{"formula": "PH(a) → H(a) + P(a) dissociation step on the Rh(211) facet", "xc": "r²SCAN+rVV10//rev-vdW-DF2", "remark": "the same calculation in rev-vdW-DF2 missed its lab check; the slab's lower magnetic state isn't used", "Ea from the adsorbed reactant [eV]": 0.22}
{"formula": "step with initial state cyclo[C(C(C)(CH2))CCHC(CH3)(O)CHCH]* and final state cyclo[C(C(C)(CH2))CCC(CH3)(O)CHCH]* + H* on Ru (10-11)", "xc": "r²SCAN+rVV10//rev-vdW-DF2", "remark": "the same calculation in rev-vdW-DF2 missed its lab check", "Ea from the adsorbed reactant [eV]": 0.64}